Q: What does r²SCAN give for GdAlNb2O6 (C2)?
A: The density is 6.23 g/cm³, the signed distance to the hull of all other phases (positive above) is 38 meV/atom and the E_coh per atom is 6.84 eV/atom.

Q: What does r²SCAN give for Lu2ScO3 (Pmmn)?
A: The density is 7.69 g/cm³, the signed distance to the hull of all other phases (positive above) is 131 meV/atom, the E_coh per atom is 6.62 eV/atom and the density of states at the Fermi energy is 0.20 per eV per atom.

Measurements on YAs (Fm-3m) find a density of 5.59 g/cm³ (298 K) and a cohesive energy of 1043 kJ/mol (heats of formation).
Task: estimate the r²SCAN result for rock-salt YAs (Fm-3m) (no spin).
Answer: density 5.51 g/cm³, E_coh per atom 5.32 eV/atom and density of states at the Fermi energy 0.075 per eV per atom

Q: What does r²SCAN+rVV10 give for LiBaN (Pca21)?
A: The density is 4.82 g/cm³ and the E_coh per atom is 3.44 eV/atom.

Q: What does r²SCAN+rVV10 give for SnGeTe2 (Pm)?
A: The density is 6.15 g/cm³, the signed distance to the hull of all other phases (positive above) is 34 meV/atom and the E_coh per atom is 3.28 eV/atom.

Q: What does r²SCANh give for ZnBe4(CN2)5 (I-4)?
A: The density is 2.51 g/cm³ and the signed distance to the hull of all other phases (positive above) is 48 meV/atom.

Task: estimate the r²SCAN result for ZnReO3 (R32).
Answer: density 9.29 g/cm³, signed distance to the hull of all other phases (positive above) 164 meV/atom and E_coh per atom 4.98 eV/atom

Task: estimate the r²SCAN result for Sc3HfN3 (I-43m).
Answer: density 6.39 g/cm³, signed distance to the hull of all other phases (positive above) 48 meV/atom, E_coh per atom 6.52 eV/atom and density of states at the Fermi energy 0.37 per eV per atom

Task: estimate the r²SCAN result for PtGe2O6 (P42/mnm).
Answer: density 8.15 g/cm³, signed distance to the hull of all other phases (positive above) 2 meV/atom and E_coh per atom 4.77 eV/atom

Task: estimate the r²SCAN+U result for Na2MnGeF6 (R3).
Answer: density 3.51 g/cm³ and signed distance to the hull of all other phases (positive above) 143 meV/atom

Task: estimate the r²SCAN result for Ca3YO4 (C2/m).
Answer: density 4.13 g/cm³, signed distance to the hull of all other phases (positive above) 70 meV/atom, E_coh per atom 5.87 eV/atom and density of states at the Fermi energy 0.19 per eV per atom

Task: estimate the r²SCAN+U result for FeAl3O6 (R3).
Answer: density 4.33 g/cm³ and signed distance to the hull of all other phases (positive above) 29 meV/atom

Q: What does rev-vdW-DF2 give for GaSbTe (Pnma)?
A: The density is 5.71 g/cm³ and the signed distance to the hull of all other phases (positive above) is 37 meV/atom.

Task: estimate the r²SCAN result for NaGaSnO4 (Pnma).
Answer: density 5.92 g/cm³, signed distance to the hull of all other phases (positive above) 35 meV/atom and E_coh per atom 4.59 eV/atom

Task: estimate the r²SCAN+U result for delafossite CuBO2.
Answer: density 5.86 g/cm³ and signed distance to the hull of all other phases (positive above) 697 meV/atom

Task: estimate the r²SCAN+rVV10 result for CaNb2O4 (Pbcm).
Answer: density 5.52 g/cm³, signed distance to the hull of all other phases (positive above) 17 meV/atom and E_coh per atom 6.84 eV/atom

Measurements on BaSe2 (ThC2 type, C2/c) find a density of 4.94 g/cm³ (X-ray diffraction).
Q: What does r²SCAN+rVV10 give for BaSe2 (C2/c)?
A: The density is 4.94 g/cm³, the signed distance to the hull of all other phases (positive above) is 17 meV/atom and the E_coh per atom is 4.17 eV/atom.

Q: What does r²SCAN+rVV10 give for In3Ga9O17 (P63/mmc)?
A: The density is 5.71 g/cm³, the signed distance to the hull of all other phases (positive above) is 73 meV/atom and the E_coh per atom is 4.86 eV/atom.

Q: What does r²SCAN+rVV10 give for Cs3KNa2Y2(O2)F10 (Immm)?
A: The density is 4.07 g/cm³, the signed distance to the hull of all other phases (positive above) is 47 meV/atom and the E_coh per atom is 4.74 eV/atom.

Task: estimate the r²SCAN result for Rh3Sn2Sb (P-62m).
Answer: density 9.43 g/cm³, E_coh per atom 4.67 eV/atom and density of states at the Fermi energy 0.501 per eV per atom

In experiments on GeO2 (amorphous, vitreous), the density is 3.637 g/cm³ (298 K). In experiments on GeO2 (tetragonal, P42/mnm), the cohesive energy is 4.9919 eV per atom (0 K).
Q: What does r²SCAN give for GeO2 (C2/c)?
A: The density is 4.39 g/cm³, the signed distance to the hull of all other phases (positive above) is 108 meV/atom and the E_coh per atom is 4.90 eV/atom.

Task: estimate the r²SCAN result for Gd2Zr2O7 (Fd-3m).
Answer: density 6.85 g/cm³, signed distance to the hull of all other phases (positive above) 19 meV/atom and E_coh per atom 7.32 eV/atom

Task: estimate the r²SCAN result for SrAuAl4 (Cmcm).
Answer: density 5.36 g/cm³, signed distance to the hull of all other phases (positive above) 99 meV/atom, E_coh per atom 3.62 eV/atom and density of states at the Fermi energy 0.27 per eV per atom

Q: What does r²SCAN+rVV10 give for NaLu6Sn2N9 (P-31m)?
A: The density is 10.36 g/cm³, the signed distance to the hull of all other phases (positive above) is 70 meV/atom and the E_coh per atom is 5.79 eV/atom.